In-Ga-O in the amorphous phase (In:Ga at. ratio 1:5), Ga atom (bonded to 5 O at 1.88 to 2.00 Å) (the higher in coupling of 2 such), melt-quench model no. 5, without defects; LAK on r2SCAN geometries (remark: such values missed their lab check; a learned potential made the glass); quadrupole coupling C_Q of ⁷¹Ga 24.7 MHz
(0001) surface of LaF₃, ligand transfer F* + BCl3 → Cl* + BFCl2, which hands Cl to a top La atom (originally bonded to 9 F), 1.33 nm² surface cell; ωB97M-V//r2SCAN+rVV10 (remark: r2SCAN+rVV10 missed its lab check on barriers; a more strongly bound state lies off this path); overall barrier (largest rise from any state to a later one, desorption included) 0.57 eV